{"compound": "amorphous In-Zn-O with In:Zn = 5:1", "system": "In atom (neighbours O at 2.16, 2.17, 2.18, 2.19, 2.24 and 2.27 Å; nearest metal In at 3.01 Å), quenched sample no. 3, free of defects", "method": "LAK ΔSCF on r2SCAN geometries", "remark": "not checked against measurements; a learned potential made the glass", "In 3d core-level shift (CLS) from the mean In binding energy in the pristine film [eV]": -0.10}
{"compound": "amorphous Ga-Zn-O with Ga:Zn = 2:1", "system": "Ga atom (bonded to 4 O; 3.89 Å from the defect) at interstitial H (charge -1; as H on metal; nearest metals Ga at 1.6 Å, Zn at 2.1 Å, Ga at 2.3 Å, Ga at 2.9 Å and Ga at 3.1 Å)", "method": "HSE06 on r2SCAN geometries", "remark": "such values missed their lab check; a learned potential made the glass; usually not the lowest form at this charge; includes a lasting rearrangement of the glass", "⁷¹Ga C_Q [MHz]": 9.7}
{"compound": "reaction Mo(C₆H₆)₂* → Mo(cyclo[CCHCHCHCHCH])(C₆H₆)* + H* on Mo(321) precovered with 10.8 NH per nm²", "system": "supercell area of 1.67 nm²", "method": "r2SCAN+rVV10//rev-vdW-DF2", "remark": "the same calculation in rev-vdW-DF2 missed its lab check on clean surfaces' barriers; an adsorbed state may be short-lived; it may split as it lands", "transition-state energy relative to the adsorbed reactant [eV]": 0.65}
{"compound": "Si", "space_group": "Fd3̄m, no. 227", "system": "Zn_i at the core of the undissociated 60° dislocation, Burgers vector 1/2⟨110⟩, line along ⟨110⟩, glide plane (111), core structure: glide set, with a 5/7 ring and its core atoms paired along the line, one defect per 15.4 Å of line", "method": "dielectric-dependent r2SCAN hybrid on r2SCAN geometries", "remark": "the same calculation in r2SCAN missed its lab check", "segregation energy from the bulk (charge state +1) to the dislocation core (charge state 0), Fermi level at mid-gap, sign chosen so that positive means attraction [eV]": 1.48}